Calculated properties

Compound; Symmetry; System; Method; Remark; Surface formation energy [J/m^2]
Ca5Mg; P4/mmm; (110) surface, 8.4 Å film; DFT-PBEsol; -; 0.5
orthorhombic TaRh2(001) surface; Cmcm; film 3.9 angstroms in thickness; DFT (LDA); doubtful: it includes the strain energy of another functional's geometry; 3.1
tetragonal AgAlO2(110) surface; I-42d; film 7.0 angstroms in thickness; DFT-r2SCAN; -; 1.5
tetragonal Co2NiAl5(100) surface; I4mm; film 9.9 angstroms in thickness; HSE12; doubtful: it includes the strain energy of another functional's geometry; 1.5
monoclinic Ga2AlB2As5(010) surface; Cm; film 7.4 angstroms in thickness; DFT-r2SCAN; -; 0.7
rhombohedral La6Al7(10-11) surface; R-3m; film 14.9 angstroms in thickness; SOGGA; doubtful: it includes the strain energy of another functional's geometry; 1.2
tetragonal Pt3In(100) surface; I4/mmm; film 8.1 angstroms in thickness; BLYP; doubtful: it includes the strain energy of another functional's geometry; 0.7
trigonal SrPtTeO6(11-20) surface; P312; film 10.5 angstroms in thickness; DFT (LDA); doubtful: it includes the strain energy of another functional's geometry; 1.7
Zn3S2Se; P3m1; (11-20) surface, 3.9 Å film; PET-MAD-S 1.6 (machine-learned potential); -; 0.4
monoclinic BaPt2AsSb(010) surface; P2_1/m; film 6.9 angstroms in thickness; DFT-HSE06; doubtful: it includes the strain energy of another functional's geometry; 0.7
orthorhombic CdHg2Se2Te(100) surface; Cmc2_1; film 6.6 angstroms in thickness; DFT-r2SCAN; -; 0.2
orthorhombic Ni5GeAs2(001) surface; Immm; film 16.8 angstroms in thickness; vdW-DF3-opt2; doubtful: it includes the strain energy of another functional's geometry; 1.2
Pt4AgCu5; P4/mmm; (101) surface, 8.1 Å film; DFT-PBEsol; -; 2.0
orthorhombic CaMg5Cu2(010) surface; Immm; film 12.3 angstroms in thickness; r2SCAN-L; doubtful: it includes the strain energy of another functional's geometry; 0.8
cubic Pd6Zn2B(111) surface; Fm-3m; film 9.1 angstroms in thickness; BEEF-vdW; doubtful: it includes the strain energy of another functional's geometry; 1.2
orthorhombic AgInS2(100) surface; Pna2_1; film 3.5 angstroms in thickness; DFT-PBEsol; -; 0.4